{"compound": "CuHg2GaTeS3", "space_group": "Cm", "method": "DFT-PBEsol", "Hill-averaged shear modulus GH [GPa]": 21.17, "VRH-averaged elastic modulus E [GPa]": 57.13, "highest Γ-point phonon frequency of the simulation cell [1/cm]": 316.8, "formation energy referenced to the I-42m phases of CuHg2GaTe4 and CuHg2GaS4 [meV atom⁻¹]": 22.73, "Poisson's ratio from the Hill-averaged bulk and shear moduli": 0.349, "polycrystalline P-wave velocity [km/s]": 3.699}
{"compound": "MgZnAl", "space_group": "F-43m", "method": "DFT-HSE06", "elastic tensor component C44 [GPa]": 36.14, "Poisson's ratio from the Hill-averaged bulk and shear moduli": 0.255, "polycrystalline P-wave velocity [km/s]": 5.489, "vt (polycrystal) [km/s]": 3.146, "θD from elastic constants [K]": 385.4}
{"compound": "rhombohedral Ba2NF", "space_group": "R-3m", "system": "+2.4% biaxial (0001) strain at constant perpendicular cell length", "method": "HSEsol+SOC", "computed band gap [eV]": 1.87}
{"compound": "orthorhombic intermetallic Mo4AlPt3", "space_group": "Amm2", "method": "DFT-PBEsol", "lowest optical phonon frequency at Γ (imaginary shown as negative) [1/cm]": 91.27, "λ": 0.471, "electron mean free path (EMFP) at 300 K [nm]": 3.650}